* MoTi3N4 (#47): MACE-MPA-0 (machine-learned potential) shear modulus (Hill average) 122.1 GPa, Young's modulus (Hill average) 320.8 GPa, Poisson's ratio (Hill average) 0.314, longitudinal speed of sound in a polycrystal 8.411 km/s, transverse speed of sound in a polycrystal 4.381 km/s, elastic Debye temperature 685.6 K
* RaInO6I (P312): LDA shear modulus (Hill average) 34.50 GPa, Young's modulus (Hill average) 91.79 GPa, elastic constant C11 171.7 GPa, elastic constant C12 98.61 GPa, elastic constant C13 55.24 GPa
* Ba2WMoO8 (#82): PET-OMat-S (machine-learned potential) shear modulus (Hill average) 22.71 GPa, Young's modulus (Hill average) 59.80 GPa, elastic constant C11 86.09 GPa, elastic constant C12 47.50 GPa, elastic constant C13 37.72 GPa, elastic constant C33 74.64 GPa
* TiPt5P (P4/mmm): PET-OMat-S (machine-learned potential) shear modulus (Hill average) 70.76 GPa, Young's modulus (Hill average) 191.1 GPa, elastic constant C11 294.9 GPa, elastic constant C12 178.0 GPa, elastic constant C13 163.4 GPa, elastic constant C33 318.1 GPa
* Au2ZnSiTe4 (I-4): PET-OMat-S (machine-learned potential) shear modulus (Hill average) 19.47 GPa, Young's modulus (Hill average) 51.11 GPa, elastic constant C11 62.17 GPa, elastic constant C12 36.75 GPa, elastic constant C13 37.45 GPa, elastic constant C33 60.84 GPa
* GaNbO4 (#82): GGA-PBEsol shear modulus (Hill average) 16.52 GPa, Young's modulus (Hill average) 44.51 GPa, elastic constant C44 21.69 GPa, transverse speed of sound in a polycrystal 2.564 km/s
* MgBeO2 (Cm): PET-OMAD-S (machine-learned potential) shear modulus (Hill average) 44.72 GPa, Young's modulus (Hill average) 121.0 GPa, highest zone-centre vibration of the computed cell 835.3 cm⁻¹, energy of mixing from BeO and MgO in the P63mc structure 145.3 meV/atom, Poisson's ratio (Hill average) 0.353, longitudinal speed of sound in a polycrystal 8.188 km/s
* NiAu2Zn (#123): PET-OMAD-S (machine-learned potential) shear modulus (Hill average) 49.99 GPa, Young's modulus (Hill average) 135.8 GPa, elastic constant C11 217.5 GPa, elastic constant C12 128.7 GPa, elastic constant C13 139.1 GPa, elastic constant C33 188.4 GPa
* Cd3Mg2STe4 (R3m): PET-OMAD-S (machine-learned potential) shear modulus (Hill average) 12.76 GPa, Young's modulus (Hill average) 34.64 GPa, elastic constant C11 60.64 GPa, elastic constant C12 31.03 GPa, elastic constant C13 28.57 GPa, elastic constant C33 66.27 GPa
* chalcopyrite CuGaS2: r²SCAN shear modulus (Hill average) 38.55 GPa, Young's modulus (Hill average) 100.6 GPa, elastic constant C11 116.6 GPa, elastic constant C12 69.50 GPa, elastic constant C13 71.28 GPa, elastic constant C33 118.4 GPa
* ZnSiSb2 (I-42d): PET-MAD-S 1.6 (machine-learned potential) shear modulus (Hill average) 30.42 GPa, Young's modulus (Hill average) 77.13 GPa, elastic constant C11 81.87 GPa, elastic constant C12 41.83 GPa, elastic constant C13 42.00 GPa, elastic constant C33 83.00 GPa
* ZrTi2InC (#123): PET-OMat-S (machine-learned potential) shear modulus (Hill average) 80.14 GPa, Young's modulus (Hill average) 201.0 GPa, elastic constant C11 262.8 GPa, elastic constant C12 90.52 GPa, elastic constant C13 63.87 GPa, elastic constant C33 263.3 GPa
* ZrSiC2 (#186): PET-OMat-S (machine-learned potential) shear modulus (Hill average) 52.94 GPa, Young's modulus (Hill average) 142.4 GPa, elastic constant C11 249.1 GPa, elastic constant C12 97.74 GPa, elastic constant C13 90.39 GPa, elastic constant C33 325.9 GPa
* Ag2CdPbS4 (#121): PET-MAD-S 1.6+D3(BJ) (machine-learned potential) shear modulus (Hill average) 10.88 GPa, Young's modulus (Hill average) 30.64 GPa, elastic constant C11 61.96 GPa, elastic constant C12 51.62 GPa, elastic constant C13 51.39 GPa, elastic constant C33 64.03 GPa
* Sr3BSbO3 (#194): GGA-PBEsol shear modulus (Hill average) 37.48 GPa, Young's modulus (Hill average) 92.15 GPa, elastic constant C11 126.5 GPa, elastic constant C12 37.55 GPa, elastic constant C13 27.74 GPa
* Zr3TiTe8 (#166): rVV10 shear modulus (Hill average) 11.33 GPa, Young's modulus (Hill average) 29.96 GPa, elastic constant C11 65.56 GPa, elastic constant C12 17.12 GPa, elastic constant C13 14.48 GPa, elastic constant C33 38.06 GPa
* La2Y3Ta2O12 (C2/m): SevenNet-l3i5 (machine-learned potential) shear modulus (Hill average) 57.38 GPa, Young's modulus (Hill average) 151.8 GPa, highest zone-centre vibration of the computed cell 761.7 cm⁻¹, energy of mixing from La5Ta2O12 and Y5Ta2O12 in the C2/m structure 16.71 meV/atom, Poisson's ratio (Hill average) 0.323, longitudinal speed of sound in a polycrystal 5.764 km/s
* Sc2Mn3Fe (#166): SevenNet-0 (machine-learned potential) shear modulus (Hill average) 45.31 GPa, Young's modulus (Hill average) 123.9 GPa, elastic constant C11 219.5 GPa, elastic constant C12 133.5 GPa, elastic constant C13 119.3 GPa, elastic constant C33 220.9 GPa
* CsNa2Sc3Se6 (Cm): PET-OMat-S (machine-learned potential) shear modulus (Hill average) 17.90 GPa, Young's modulus (Hill average) 46.50 GPa, Poisson's ratio (Hill average) 0.299, longitudinal speed of sound in a polycrystal 3.892 km/s, transverse speed of sound in a polycrystal 2.085 km/s, elastic Debye temperature 232.6 K
* Mg2Hg3SeTe4 (#160): GGA-PBEsol shear modulus (Hill average) 12.24 GPa, Young's modulus (Hill average) 33.36 GPa, elastic constant C11 61.77 GPa, elastic constant C12 33.08 GPa, elastic constant C13 27.78 GPa, elastic constant C33 62.70 GPa
* Mg2LaZn2 (#139): SevenNet-l3i5 (machine-learned potential) shear modulus (Hill average) 14.40 GPa, Young's modulus (Hill average) 39.18 GPa, elastic constant C11 55.43 GPa, elastic constant C12 39.82 GPa, elastic constant C13 41.60 GPa, elastic constant C33 66.42 GPa
* Li2Al2SiGe (#115): PET-OMAD-S (machine-learned potential) shear modulus (Hill average) 47.60 GPa, Young's modulus (Hill average) 113.3 GPa, highest zone-centre vibration of the computed cell 400.5 cm⁻¹, energy of mixing from LiAlGe and LiAlSi in the F-43m structure -0.217 meV/atom, Poisson's ratio (Hill average) 0.190, longitudinal speed of sound in a polycrystal 6.797 km/s
* TiMoGeC3 (P3m1): PET-OMat-S (machine-learned potential) shear modulus (Hill average) 55.08 GPa, Young's modulus (Hill average) 148.4 GPa, elastic constant C11 288.1 GPa, elastic constant C12 158.4 GPa, elastic constant C13 119.4 GPa, elastic constant C33 167.6 GPa
* Ba2SrPbS4 (#10): GGA-PBEsol shear modulus (Hill average) 27.94 GPa, Young's modulus (Hill average) 70.90 GPa, Poisson's ratio (Hill average) 0.269, longitudinal speed of sound in a polycrystal 4.197 km/s, transverse speed of sound in a polycrystal 2.360 km/s
* Sr2PtCuAs2 (P-6m2): PET-MAD-S 1.6 (machine-learned potential) shear modulus (Hill average) 33.00 GPa, Young's modulus (Hill average) 84.46 GPa, elastic constant C11 129.2 GPa, elastic constant C12 58.43 GPa, elastic constant C13 35.53 GPa, elastic constant C33 81.40 GPa
* CsGaAsH (#156): PET-OMAD-S (machine-learned potential) shear modulus (Hill average) 18.92 GPa, Young's modulus (Hill average) 47.42 GPa, elastic constant C11 69.62 GPa, elastic constant C12 20.34 GPa, elastic constant C13 18.38 GPa, elastic constant C33 42.81 GPa
* Zr3SnO8 (#71): GGA-PBEsol shear modulus (Hill average) 92.62 GPa, Young's modulus (Hill average) 241.6 GPa, highest zone-centre vibration of the computed cell 759.2 cm⁻¹, energy of mixing from SnO2 and ZrO2 in the P42/mnm structure 19.69 meV/atom, Poisson's ratio (Hill average) 0.304, longitudinal speed of sound in a polycrystal 7.602 km/s
* Mg2Zr2Au2AgZn (#115): PET-MAD-S 1.6 (machine-learned potential) shear modulus (Hill average) 26.73 GPa, Young's modulus (Hill average) 73.27 GPa, elastic constant C11 144.2 GPa, elastic constant C12 53.80 GPa, elastic constant C13 85.31 GPa, elastic constant C33 112.9 GPa
* TiCoAg (I4mm): HSE12s shear modulus (Hill average) 75.13 GPa, Young's modulus (Hill average) 191.9 GPa, elastic constant C11 221.3 GPa, elastic constant C12 129.9 GPa, elastic constant C13 106.5 GPa, elastic constant C33 179.3 GPa
* InGaAl2Sb4 (#38): PET-OMAD-S (machine-learned potential) shear modulus (Hill average) 26.23 GPa, Young's modulus (Hill average) 66.75 GPa, Poisson's ratio (Hill average) 0.272, Vickers hardness (empirical estimate) 3.961 GPa, longitudinal speed of sound in a polycrystal 4.104 km/s, transverse speed of sound in a polycrystal 2.296 km/s
* Au5InP (#123): PET-OMat-S (machine-learned potential) shear modulus (Hill average) 10.75 GPa, Young's modulus (Hill average) 31.15 GPa, elastic constant C11 123.0 GPa, elastic constant C12 93.99 GPa, elastic constant C13 93.67 GPa, elastic constant C33 119.0 GPa
* B5P2As2Sb (Imm2): PET-OMAD-S (machine-learned potential) shear modulus (Hill average) 106.6 GPa, Young's modulus (Hill average) 253.9 GPa, Poisson's ratio (Hill average) 0.191, Vickers hardness (empirical estimate) 16.09 GPa, longitudinal speed of sound in a polycrystal 7.649 km/s, transverse speed of sound in a polycrystal 4.726 km/s